Calculated properties

Task: estimate the r2SCAN meta-GGA result for WNi$_6$Zn (space group No. 123) (biaxially strained by +2% in the (001) plane, cell otherwise fixed).
Answer: lowest ω$_{opt}$(Γ) (< 0 if imaginary) 128.6 cm-1

Task: estimate the HSE06 hybrid DFT result for EuAl$_2$GaSi (space group No. 107).
Answer: lowest ω$_{opt}$(Γ) (< 0 if imaginary) 103.1 cm-1

Task: estimate the r2SCAN meta-GGA result for Sr$_2$Sc$_2$Si$_2$O (space group No. 139).
Answer: lowest ω$_{opt}$(Γ) (< 0 if imaginary) 105.8 cm-1

Task: estimate the r2SCAN meta-GGA result for Rb2Li2ZnCdSe4 (space group C222) (on the lattice of Rb2Li2MgZnSe4).
Answer: lowest ω$_{opt}$(Γ) (< 0 if imaginary) 55.60 cm-1, ⟨ε$_∞$⟩ 4.642 and zero-frequency electronic refractive index (directional average) 2.155

Q: What does GFN1-xTB (tight binding) give for cubic TiS$_2$ (space group No. 227) (biaxial ε$_∥$ = -0.75%, (110) plane)?
A: The lowest ω$_{opt}$(Γ) (< 0 if imaginary) is 17.53 cm-1.

Task: estimate the MACE-MPA-0+D3(BJ) (machine-learned potential) result for CsKSn2O3 (space group C2).
Answer: lowest ω$_{opt}$(Γ) (< 0 if imaginary) 44.76 cm-1

Task: estimate the PET-MAD-S 1.6+D3(BJ) (machine-learned potential) result for ZnBr$_2$ (space group No. 164).
Answer: lowest ω$_{opt}$(Γ) (< 0 if imaginary) 80.64 cm-1

Q: What does PET-MAD-S 1.6 (machine-learned potential) give for In$_5$N$_2$PSbAs (space group No. 8)?
A: The lowest ω$_{opt}$(Γ) (< 0 if imaginary) is 45.72 cm-1.

Q: What does r2SCAN meta-GGA give for Co$_5$Pd (space group No. 164) (pressure: 15 GPa)?
A: The lowest ω$_{opt}$(Γ) (< 0 if imaginary) is 75.41 cm-1.

Q: What does r²SCAN+D3(BJ) give for Sr2AsPS6 (space group R3)?
A: The lowest ω$_{opt}$(Γ) (< 0 if imaginary) is 54.46 cm-1.

Q: What does PET-OMat-S (machine-learned potential) give for BiMoN3 (space group Cmcm) (-3% biaxial strain in the (001) plane, other dimensions held)?
A: The lowest ω$_{opt}$(Γ) (< 0 if imaginary) is 72.17 cm-1.

Task: estimate the PET-MAD-S 1.6 (machine-learned potential) result for Ba$_2$Zn$_4$Al$_2$SiGe (space group No. 38).
Answer: lowest ω$_{opt}$(Γ) (< 0 if imaginary) 41.42 cm-1

Task: estimate the DFT (PBEsol) result for HfWGeSi$_3$ (space group No. 99).
Answer: lowest ω$_{opt}$(Γ) (< 0 if imaginary) 127.0 cm-1, phonon-limited in-plane resistivity ρ$_{ab}$ at 300 K 16.40 μΩ·cm, phonon-limited electrical resistivity ρ$_c$ at 300 K 32.08 μΩ·cm, electron-phonon coupling strength λ 0.425 and mean free path l$_e$ of conduction electrons at 300 K 10.78 nm

Task: estimate the PET-OMat-S (machine-learned potential) result for ZrVC (space group No. 11).
Answer: lowest ω$_{opt}$(Γ) (< 0 if imaginary) 167.4 cm-1

Q: What does rev-vdW-DF2 give for InS (space group No. 166)?
A: The lowest ω$_{opt}$(Γ) (< 0 if imaginary) is 45.35 cm-1.

Q: What does DFT (PBEsol) give for Ni5Al3 (space group Im-3m)?
A: The lowest ω$_{opt}$(Γ) (< 0 if imaginary) is -56.47 cm-1.